DFT results

RPBE run on L12 TaCo3 (Pm-3m) finished: density of states within about 0.2 eV of the Fermi level = 0.902 states/eV per atom, mean Fermi velocity = 2.637 10⁵ m/s
PBE run on cubic ZnPb3 (No. 225) finished: density of states within about 0.2 eV of the Fermi level = 0.490 states/eV per atom, mean Fermi velocity = 10.01 10⁵ m/s